First-principles data

Within CCSD(T)//ωB97X-D3(BJ), the gas-phase dissociative electron attachment e⁻ + AsOF2 → AsF2 + O⁻ (remark: not checked against measurements) is found to have a thermochemical threshold energy at 0 K of 2.00 eV. gaseous Ga(O)Me (name: methyloxogallium) was studied in binary-encounter-Bethe (BEB) theory on Hartree-Fock orbitals with an ωB97M-V threshold (remark: not checked against measurements), where its total electron-impact ionization cross section at 10 eV equals 0.115 Å², its total electron-impact ionization cross section at 12 eV equals 0.565 Å², its total electron-impact ionization cross section at 15 eV equals 1.37 Å², its total electron-impact ionization cross section at 20 eV equals 2.95 Å², its total electron-impact ionization cross section at 30 eV equals 5.18 Å² and its total electron-impact ionization cross section at 50 eV equals 7.17 Å².